Calculated properties

compound & space group & case & functional & remark & result \\
\hline
HfTi$_3$N$_2$ & No. 38 & (010) facet & RPBE & on (010), C next to Hf and Ti, O to Ti & activation barrier E$_a$ for CO(ads) dissociation calculated with the RPBE functional 0.86 eV; final-state energy E$_{FS}$ for CO dissociation (adjacent fragments, RPBE) -3.55 eV; transition-state energy E$_{TS}$ for dissociative adsorption of CO with the RPBE functional -1.369 eV \\
Li4GaF7 & F-43m & - & r²SCAN+rVV10 & - & bulk elastic modulus 64 GPa \\
K$_4$MnF$_6$ & No. 167 & - & r²SCAN+U & - & bulk elastic modulus 36 GPa \\
Y$_8$GaAl$_7$O$_{24}$ & No. 2 & - & r²SCAN0 & - & enthalpy of formation -3.63 eV atom⁻¹ \\
CaCu5-type lanthanum pentanickel & - & - & r²SCAN+rVV10 & - & maximum on-site magnetic moment 0.49 Bohr magnetons; μ$_{0M}$ 0.25 T; magnitude of the spin polarisation of the Fermi-level density of states 56 %; energy change from FM to the most stable non-FM ordering 24 meV per magnetic atom \\
chalcostibite-type copper antimony diselenide & - & - & r2SCAN & - & ρ$_{calc}$ 5.92 g cm⁻³; decomposition energy (negative if stable) -11 meV per atom; E$_{coh}$ per atom 3.12 eV atom⁻¹ \\
CuThSe & No. 129 & - & r2SCAN & the magnetic order is undecided & maximum on-site magnetic moment 0.16 Bohr magnetons; μ$_{0M}$ 0.08 T; magnitude of the spin polarisation of the Fermi-level density of states 32 % \\
Na2MgGeTe4 & I-42m & - & r2SCAN & - & enthalpy of formation -0.73 eV atom⁻¹ \\